Computed values

When YCrGa5 (P4/mmm, No. 123) (ferromagnetically ordered) is calculated with DFT (PBEsol), the magnetic moment per atom is 0.33 μB/atom.
We ran r2SCAN meta-GGA on rhombohedral BFO ((11-20) biaxial strain, ε = -1%) and found that its magnetic moment per atom is 0.00 μB/atom. In experiments on BiFeO3 (perovskite), the saturation moment per atom is 0.01 μB (in a saturating field, 5 K, weak ferromagnetism of canted antiferromagnet, epitaxial film, SQUID magnetometry).
We ran WC on SmSnO (P4/nmm, No. 129) (constrained to the LuSnO lattice) and found that its magnetic moment per atom is 1.72 μB/atom.
We ran r2SCAN meta-GGA on FeCoPt6 (I4/mmm) and found that its magnetic moment per atom is 0.88 μB/atom.